DFT results

| crystal | symmetry | functional | cell volume per atom [A^3/atom] |
|---|---|---|---|
| RbCuMoBr6 | C2 | r²SCAN+U+rVV10 | 32.7 |
| SrPdAgSi2 (strontium palladium silver silicide) | I-4m2 | r²SCAN | 19.2 |